harmonic transition-state theory on r2SCAN+rVV10//rev-vdW-DF2 predicts that the elementary step C$_2$H$_4$* → 2CH$_2$* on the Ni(111) surface (remark: the same calculation in rev-vdW-DF2 missed its lab check on barriers) has a log10 k$_f$(200 °C) in s⁻¹ of 3.6, a log10 k$_f$(300 °C) in s⁻¹ of 5.2, a log10 k$_f$(400 °C) in s⁻¹ of 6.4, a log10 k$_b$ (s⁻¹ per site, unit coverages) at 300 °C of 8.3 and a log10 of the reactive uptake coefficient per gas-surface collision at T = 300 °C of -0.3.
B2GP-PLYP-D3(BJ)//ωB97X-D3(BJ) predicts that the reaction SiF$_2$I$_2$(g) + e⁻ → SiF$_2$I⁻(g) + I(g) (remark: not checked against measurements) has a thermochemical reaction threshold ΔE(0 K) of 0.35 eV.
ωB97X-D3(BJ) predicts that gaseous Ga(NCO)⁺ (doublet, cation of: (isocyanato)gallium) has a q$_{Hirshfeld}$(Ga) of 0.99 e, a Hirshfeld charge on the isocyanato ligand of 0.01 e, a Hirshfeld ρ$_s$(Ga) of 0.73 and a Hirshfeld spin population on the isocyanato ligand of 0.27.
ωB97M(2)//PBE0-D3(BJ) gives the gas-phase reaction Ca(iPr-amd)2 + H2O → Ca(OH)(iPr-amd) + HiPr-amd (iPr-amd: N,N'-diisopropylacetamidinato) (remark: not checked against measurements) a heat of reaction at 298 K (ΔH, negative if exothermic) of 43.3 kJ mol⁻¹.
RPBE ΔSCF on r2SCAN+rVV10 geometries predicts that a surface Ti atom (bonded to 7 Si, and to Cl of the adsorbate; 0.1 Å above the adsorbate-free surface's top heavy atom) beside reacted AlCl3 (inserted into a surface bond) on clean C54-TiSi$_2$(001) (adsorption density 0.64 nm⁻²) (remark: its lab check passed, but had no case like this; the thin slab distorts; the surface is metastable, as it has a lower form; other products may be lower) has a Ti 2p3/2 core-level shift with respect to the substrate line of 0.61 eV.
ωB97M-V//ωB97X-D3(BJ) predicts that the fragmentation of gas-phase HfF(NH$_2$)⁺ to NH$_2$⁺ and neutral HfF (remark: not checked against measurements) has an energy of dissociation at 0 K of 8.49 eV.
RPBE//rev-vdW-DF2 gives Al(CH$_3$)I$_2$* on Al-terminated Al$_3$Ti(110) (remark: the same calculation in rev-vdW-DF2 missed its lab check; some starts fell apart, so it may be short-lived) an adsorption energy E$_{ads}$ (negative = bound) of -1.04 eV and a formation energy relative to Al(s), CH$_4$(g), HI(g) and H$_2$(g) of -2.28 eV.
r2SCAN+rVV10 predicts that the etch step *ZnF + HF(g) → *ZnF-F + H (on 1 O) (HF splitting its H-F bond) on fluorinated wurtzite ZnO(0001), with 5.6 bridging F per nm² (at a site with one O that starts bonded to Zn at 1.93, Zn at 1.93, Zn at 1.93 and Zn at 1.98 Å, 1.08 nm² cell) (remark: the polar slab has an unscreened field; charges from the smooth valence density) has a net Bader charge on the O atom involved in the reaction at the transition state of -1.29 e, a net Bader charge on the Zn atom involved in the reaction at the transition state of 1.31 e, a net Bader charge on the F atom involved in the reaction at the transition state of -0.76 e and a net Bader charge on the H atom involved in the reaction at the transition state of 0.65 e.
rev-vdW-DF2 predicts that NH$_3$* → NH$_2$* + H* on Mo(110) already carrying 2.7 × 10¹⁴ N(CH$_3$)$_2$/cm² (lateral cell area: 1.12 nm²) (remark: this method missed its lab check on clean surfaces' barriers; any barrier to entering the layer is left out) has an energy of the activated complex relative to the reactant in the gas phase of -0.30 eV.
r2SCAN meta-GGA predicts that tetragonal P42/nmc ZrO$_2$ co-doped with Y on 12.5% of cation sites and F on 6.25% of anion sites (zero stress, one Zr$_{28}$Y$_4$O$_{60}$F$_4$ special quasirandom structure (SQS)) (remark: not checked against measurements; the tetragonal cell is distorted, and is tetragonal only on average) has a one third of the trace of the optical dielectric tensor of 4.80.
binary-encounter-Bethe (BEB) theory on Hartree-Fock orbitals with an ωB97M-V threshold gives gaseous HfCl2(OtBu) (name: (tert-butoxo)dichlorohafnium) (remark: not checked against measurements; Hartree-Fock's electronic state may differ from DFT's) an electron-impact TICS at 50 eV of 20.1 Å², an electron-impact TICS at 70 eV of 21.5 Å², an electron-impact TICS at 100 eV of 21.0 Å², an electron-impact TICS at 200 eV of 16.7 Å², an electron-impact TICS at 500 eV of 9.82 Å² and an electron-impact TICS at 1000 eV of 5.96 Å².
transition-state theory on rev-vdW-DF2//r2SCAN+rVV10 gives Hf(NO3)4 adsorbed on a full inhibitor layer of acetylacetone (enol) (bound by Hacac + NH2* → C5H7O2* + NH3; 3.4 per nm²) on amorphous Si3N4 with 4.3 NH2 and 4.3 NH per nm² (1.16 nm² cell) (remark: not checked against measurements; one patch of a glass that a learned potential made; the slab has a lower form; with estimated vibrations) an Arrhenius E$_{des}$ for intact molecular desorption at 250 °C of 1.36 eV, a log10 of the rate coefficient for molecular desorption in s⁻¹ at 150 °C of 4.3, a log10 of the rate coefficient for molecular desorption in s⁻¹ at 250 °C of 7.4 and a log10 of the rate coefficient for molecular desorption in s⁻¹ at 350 °C of 9.5.